DFT results

- HCOOH* → HCO* + OH* on ruthenium(0001) with a preadsorbed acac layer of 2.5 acac per nm², 1.59 nm² cell, acac: acetylacetonate: r2SCAN+rVV10//rev-vdW-DF2 (remark: the same calculation in rev-vdW-DF2 missed its lab check on clean surfaces' barriers; any barrier to entering the layer is left out) apparent activation barrier, referenced to the gas-phase reactant -0.70 eV
- the reaction MoO2I2* → MoO2I* + I* on Mo(111): rev-vdW-DF2 (remark: this method missed its lab check; it probably has a faster way to split) apparent activation barrier, referenced to the gas-phase reactant -6.79 eV
- the reaction Ir(CH2CHCH2)(CO)3* → Ir(CH2CHCH2)(CO)2* + CO* on Ir(111) precovered with 5.6 CO per nm², 1.61 nm² cell: RPBE//rev-vdW-DF2 (remark: the barrier may be far too high, as the path may not begin at the reactant's lowest pose) apparent activation barrier, referenced to the gas-phase reactant 0.64 eV
- reaction Rh(acac)(cod)* → Rh(acac)* + cod* on Rh(211) precovered with 7.9 O per nm², 1.78 nm² cell, acac: acetylacetonate, cod: 1,5-cyclooctadiene: r2SCAN+rVV10//rev-vdW-DF2 (remark: the same calculation in rev-vdW-DF2 missed its lab check on clean surfaces' barriers; the surface itself rearranges; any barrier to entering the layer is left out; DFT didn't follow the whole path; the slab's lower magnetic state isn't used) apparent activation barrier, referenced to the gas-phase reactant -0.63 eV